Simulation summary

Within PBE+D3(BJ), SnSTe in P63mc is found to have a density of 5.992 g/cm³, a mean distance to the nearest neighbour of 2.818 Å, a lattice constant a of 3.559 Å, a lattice constant c of 14.07 Å and a mean distance from the Sn site to its 6 nearest neighbours of 2.930 Å.

Ba2YCu5S6 in C2/m ((100) in-plane biaxial strain of +1.5%, no out-of-plane cell relaxation) was studied in MACE-MPA-0 (machine-learned potential), where its energy relative to the unstrained cell equals 3.899 meV/atom and its mean in-plane stress, positive in tension equals 1.938 GPa.